Calculated properties

Q: What does GGA-PBE give for cubic Fe5Ti4Sb4 (space group P-43m)?
A: The net magnetization is 0.09 μ_B/atom.

Q: What does r2SCAN+rVV10 give for monoclinic CoLiN (space group P21/c)?
A: The net magnetization is 0.00 μ_B/atom.

Task: estimate the r²SCAN result for CuFe(CN)3 (space group P-1).
Answer: net magnetization 0.00 μ_B/atom

Task: estimate the r²SCAN result for monoclinic ordered Na0.5Li0.5NiF3 (space group Pc).
Answer: net magnetization 0.00 μ_B/atom